First-principles data

crystal & symmetry & theory & Cl–neighbour distance averaged over the 3 closest atoms [Å] & I–neighbour distance averaged over the 3 closest atoms [Å] \\
\hline
HgPb2I3Cl & Cm & DFT-r2SCAN & 2.935 & 3.253 \\